First-principles data

We ran RPBE//r²SCAN+rVV10 on an inhibitor layer of tris(dimethylamino)(methyl)silane (bound by SiMe(NMe2)3 → SiC7H20N3* + ½ H2) on bare (111) face of copper (1.48 nm² of surface per supercell) (remark: r2SCAN+rVV10 missed its lab check on layers' densities and losses; the full layer is unfavourable at 200 °C and 100 Pa; this layer may not form) and found that its reaction energy per added molecule (from 1.3 to 2 per nm²) is 2.29 eV and its reaction energy per added molecule (from 2 to 2.7 per nm²) is 3.73 eV.
When an ordered monolayer of the carboxylic acid C7H6O2 (R-COOH → RCOO* + H*, R = phenyl, H* on a surface anion) on pristine α-Al2O3(0001) is calculated with optB88-vdW on rev-vdW-DF2 geometries (remark: not checked against measurements; a small difference, which magnifies errors), the reaction energy per added molecule (on going from 2.56 to 3.41 per nm², negative if favourable) is -3.2 eV and the reaction energy per added molecule (on going from 3.41 to 5.11 per nm², negative if favourable) is -2.4 eV.
We ran RPBE//r²SCAN+rVV10 on an inhibitor layer of FC6H4NH2 (bound by FC6H4NH2 → C6H5NF* + ½ H2) on bare W(110) (1.48 nm² cell) (remark: r2SCAN+rVV10 missed its lab check on layers' densities and losses) and found that its reaction energy per added molecule (from 0 to 0.7 per nm²) is -0.78 eV, its reaction energy per added molecule (from 0.7 to 1.3 per nm²) is -0.90 eV, its reaction energy per added molecule (from 1.3 to 2 per nm²) is 0.50 eV, its reaction energy per added molecule (from 2 to 2.7 per nm²) is 0.19 eV and its reaction energy per added molecule (from 2.7 to 3.4 per nm²) is 1.25 eV.